When Be on Ga's site next to a vacancy of In in CuAu-I ordered InGaAs2 (space group P-4m2) (an ordered alloy) is calculated with r2SCAN (remark: Be_Ga–v_In(-3) can rearrange into a lower defect; Be_Ga–v_In can rearrange into a lower defect; at or just beyond a band edge in HSE06), the transition level above valence band (-2/-3) is 0.48 eV. When $\mathrm{Er_{Y}}$ in hexagonal yttrium scandate (YScO$_{3}$) (space group P6$_{3}$cm, no. 185) (lattice site 2a (0 0 0), growth environment most favourable for its incorporation) is calculated with r2SCAN with HSE06 band edges, the formation energy with Fermi level in mid gap is 0.12 eV. When $\mathrm{Zr_{Y}}$ in monoclinic Y$_{7}$LaO$_{12}$ (space group C2/c, no. 15) (site 4b, x/a = 0, y/b = 0.5, z/c = 0) is calculated with DD-RSH-CAM (remark: further charges may be stable), the transition level above valence band (+1/0) is 5.92 eV, the transition level below conduction band (+1/0) is 1.01 eV, the transition level above valence band (0/-1) is 6.55 eV and the transition level below conduction band (0/-1) is 0.38 eV. When diffusion of interstitial titanium in magnesium oxide (MgO) (+4 charge state) is calculated with RPA+ on HSE06's orbitals (remark: In r2SCAN another form that isn't compact lies up to 0.3 eV below the one that the barrier counts from; this method missed its lab check), the migration barrier (in all three dimensions) is 2.56 eV. We ran r2SCAN with HSE06 band edges on $\mathrm{Cu_{i}}$ in m-zirconium dioxide (Δμ at the growth limit of lowest defect ΔH$_{f}$) (remark: further charges may be stable) and found that its formation energy with Fermi level at valence band top (charge +3) is -3.95 eV, its formation energy with Fermi level at valence band top (charge +2) is -2.84 eV, its formation energy with Fermi level at valence band top (charge +1) is -0.47 eV, its formation energy with Fermi level at valence band top (charge 0) is 4.14 eV and its formation energy with Fermi level at valence band top (charge -1) is 8.53 eV. When orthorhombic SrB$_{4}$S$_{7}$ (110) (space group Pmn2$_{1}$, no. 31) (outermost layer S, subsurface Sr) is calculated with r2SCAN, the surface energy is 0.47 J/m². When monoclinic AlAu$_{4}$Mg (20-1) (space group C2/m, no. 12) (outermost layer Au, subsurface Al and, on the other side, outermost layer Au, subsurface Mg) is calculated with r2SCAN, the mean surface energy is 1.12 J/m² and the mean tensile surface stress averaged over directions is 2.5 N/m. When Heusler InHfPd$_{2}$ (110) (outermost layer InHfPd2, subsurface InHfPd2) is calculated with r2SCAN, the work function is 4.24 eV.